Simulation summary

## monoclinic TaTeS(001) (space group P2_1/m, monoclinic)
vdW-DF3-opt2 results
vacuum work function: 5.44 eV